GGA-PBEsol run on rhombohedral Al₃B₂N₃As₂ in R3m finished: formation energy = -0.47 eV/atom
rVV10 run on C8H6N2O2Se4 in P-1 finished: formation energy = -0.10 eV/atom